Task: estimate the r²SCAN result for tetragonal K2O4RbTc [No. 121].
Answer: incompressibility 34 GPa

Task: estimate the r²SCAN result for hexagonal Ba4Ga5 [No. 194].
Answer: incompressibility 30 GPa

Q: What does r²SCAN give for monoclinic Ag2Au3Ca2 [No. 12]?
A: The incompressibility is 73 GPa.

Task: estimate the r²SCAN result for tetragonal MnRh4TiZn2 [No. 123].
Answer: incompressibility 198 GPa

Q: What does r²SCAN give for Sc2MgZn [P4/mmm]?
A: The incompressibility is 62 GPa.

Q: What does r2SCAN+rVV10 give for C12H12AlCl2N [P21]?
A: The incompressibility is 11 GPa.

Q: What does r²SCAN give for cubic CoPtTiZn [No. 216]?
A: The incompressibility is 184 GPa.

Task: estimate the r²SCAN result for cubic CaMg3 [No. 225].
Answer: incompressibility 32 GPa

Task: estimate the r²SCAN result for tetragonal Ir4RhTa5 [No. 123].
Answer: incompressibility 288 GPa

Task: estimate the r²SCAN result for orthorhombic Ga2NiZn [No. 63].
Answer: incompressibility 106 GPa

Task: estimate the r²SCAN result for orthorhombic O2SbSrTe [No. 63].
Answer: incompressibility 44 GPa

Q: What does r²SCAN give for orthorhombic Ba3N4W [No. 61]?
A: The incompressibility is 49 GPa.

Q: What does r²SCAN give for orthorhombic AsLaS3 [No. 33]?
A: The incompressibility is 47 GPa.

Task: estimate the r2SCAN+rVV10 result for Ba2GaSnN [P21/m].
Answer: incompressibility 42 GPa

Task: estimate the r²SCAN result for orthorhombic CoFeZr6 [No. 38].
Answer: incompressibility 100 GPa

Q: What does r²SCAN give for tetragonal AgCu7 [No. 123]?
A: The incompressibility is 151 GPa.